When Zn2Au10Ga9Sb9 [P3] (dopants far apart) is calculated with OFR2, the electronic density of states near the Fermi level (within about 0.4 eV) is 0.367 states/eV per atom.
When neutral antisite Ti on the Hf sublattice (site 1 of 3) in Hf3Ti5Si8 [Pm] (32-site supercell) is calculated with r2SCAN, the electronic density of states near the Fermi level (within about 0.4 eV) is 0.352 states/eV per atom.